Simulation summary

trigonal Ba$_3$Cr$_2$H$_{12}$ [P-3m1]; r²SCAN; electron mass m* in the basal (ab) plane 1.3 m_e
monoclinic sodium trihydrogen selenite [P2$_1$/c]; r²SCAN; effective mass of electrons at an angle of 18° to the normal of the (100) plane 1.6 m_e; electron effective mass at 18° from the c axis 2.4 m_e; electron effective mass along b 4.8 m_e
Tl2PdI2Cl2 [Pmm2]; r²SCAN+rVV10; electron effective mass along b 0.49 m_e; c-axis electron effective mass 0.52 m_e; m$_e$*[100] 3.7 m_e
orthorhombic CsGaH$_4$ [Pnma]; r²SCAN; c-axis electron effective mass 0.76 m_e; electron effective mass along b 0.89 m_e; m$_e$*[100] 0.97 m_e
orthorhombic Ba$_2$Lu$_2$O$_5$ [Ima2]; r²SCAN; c-axis electron effective mass 0.51 m_e; m$_e$*[100] 0.58 m_e; electron effective mass along b 0.59 m_e
hexagonal Ca$_6$InN$_5$ [P6$_3$/mcm]; r²SCAN; electron mass m* in the basal (ab) plane 0.44 m_e; c-axis electron effective mass 0.34 m_e
hexagonal indium monofluoride [P6$_3$/m]; r²SCAN+rVV10; electron mass m* in the basal (ab) plane 1.0 m_e; c-axis electron effective mass 0.15 m_e
PbAuF4 [P-1]; r²SCAN+rVV10; electron mass 15° off the [1−11] direction 0.69 m_e; electron effective mass at 7° from the b axis 4.0 m_e; electron mass 27° off the [10−1] direction 27 m_e
Tl2TiBrCl5 [I4mm]; r²SCAN+rVV10; electron mass m* in the basal (ab) plane 2.6 m_e; c-axis electron effective mass 1.6 m_e
GdMo5O8 [P21/c]; r²SCAN+U; electron effective mass along b 6.7 m_e; electron mass 3° off the [10−1] direction 9.6 m_e; electron mass 10° off the [101] direction 12 m_e
trigonal Ba$_3$Fe$_2$RhO$_9$ [P-3m1]; r²SCAN+U; electron mass m* in the basal (ab) plane 1.2 m_e; c-axis electron effective mass 26 m_e
monoclinic K$_3$LiSiO$_4$ [P2$_1$/c]; r²SCAN; electron effective mass along b 0.50 m_e; conduction-band effective mass normal to that direction 0.51 m_e